Simulation summary

[DFT (r2SCAN)] AuCd-type MoPt: DOS near E_F (about ±0.2 eV) = 0.650 states/eV per atom, avg. Fermi velocity v_F = 4.069 10⁵ m/s, Hill shear modulus = 149.3 GPa, Hill Young's modulus E_H = 383.6 GPa, Poisson's ratio (Voigt–Reuss–Hill average) = 0.285, isotropic aggregate V_P = 5.582 km s⁻¹
[DFT (r2SCAN)] orthorhombic BaCa [Pmmn, no. 59], using the BaSr cell parameters: DOS near E_F (about ±0.2 eV) = 1.346 states/eV per atom, avg. Fermi velocity v_F = 2.355 10⁵ m/s, Drude ħω_p (rms average over x, y and z) = 1.847 eV, direction-averaged ρλ = 43.95 10⁻¹⁶ Ω m²
[HISS] Mo2N [R-3m]: DOS near E_F (about ±0.2 eV) = 0.390 states/eV per atom, avg. Fermi velocity v_F = 4.912 10⁵ m/s
[DFT (r2SCAN)] AgRhPt2Al4 [P4mm]: DOS near E_F (about ±0.2 eV) = 0.329 states/eV per atom